First-principles data

Ge3C (space group R-3m) by BEEF-vdW -> formation energy 0.6 eV per atom